{"compound": "LiYNCl", "space_group": "R3m, No. 160", "system": "neutral H interstitial defect, calculated in a cell of 28 atoms", "method": "GGA-PBEsol", "calculated largest gap near EF [eV]": 2.962, "calculated gap between the highest occupied and lowest unoccupied levels [eV]": 0.296}